formula, symmetry, case, method, result
BaMnCO3F2, P63/m, -, PBEsol+DMFT, largest persistent d-electron local moment in the paramagnet 4.882 μB; largest instantaneous d-shell moment m_inst 4.893 μB
Ru2CuAl3 intermetallic, P4/mmm, "(101) surface plane, t_film = 11.4 Å", PBEsol+DMFT, largest persistent d-electron local moment in the paramagnet 0.197 μB; largest instantaneous d-shell moment m_inst 1.452 μB; quasiparticle mass enhancement 1/Z 1.158
Fe2CoGe (iron cobalt germanide), F-43m, "Si dopant on a Ge site, 1 of 8 replaced", PBEsol+DMFT, largest persistent d-electron local moment in the paramagnet 2.510 μB; largest instantaneous d-shell moment m_inst 2.719 μB
Y2CoZn intermetallic, Fm-3m, "neutral vacant Y site, supercell of 32 atoms", PBEsol+DMFT, largest persistent d-electron local moment in the paramagnet 0.614 μB; largest instantaneous d-shell moment m_inst 1.560 μB
V2NbMoTe8 (vanadium niobium molybdenum telluride), Pmm2, -, PBEsol+DMFT, largest persistent d-electron local moment in the paramagnet 0.842 μB; largest instantaneous d-shell moment m_inst 2.033 μB
La2IrPd intermetallic, Fm-3m, -, PBEsol+DMFT, largest persistent d-electron local moment in the paramagnet 0.000 μB; largest instantaneous d-shell moment m_inst 0.720 μB
Na2MnGeO4, Pc, -, PBEsol+DMFT, largest persistent d-electron local moment in the paramagnet 4.827 μB; largest instantaneous d-shell moment m_inst 4.845 μB
VSe2 (vanadium selenide), P-6m2, "Bi dopant on a Se site (site 1 of 4), 1 of 24 replaced", PBEsol+DMFT, largest persistent d-electron local moment in the paramagnet 0.928 μB; largest instantaneous d-shell moment m_inst 2.055 μB